DFT results

compound	symmetry	system	method	remark	hole eff. mass (directional harmonic avg.) [m_e]
SnO2	P6422	-	GGA-PBE	doubtful	6.424
1T-Se<sub>2</sub>Sn	P-3m1	2D slab, 4 layers	r²SCAN+rVV10	-	0.387
AlInS<sub>4</sub>Sr	Ama2	-	PBE+D3(BJ)	-	1.016
AlInO<sub>3</sub>	Cm	-	LDA	doubtful	3.009